Calculated properties

We ran optB88-vdW//rev-vdW-DF2 on the loss of one I atom from adsorbed Al(CH3)I2 to the Mo(321) surface, leaving Al(CH3)I* and I* (remark: the same calculation in rev-vdW-DF2 missed its lab check; no saddle, as the path falls straight to the products; a reactant or product has no intact minimum) and found that its apparent barrier along the proposed path, referenced to the gas-phase reactant is -2.99 eV.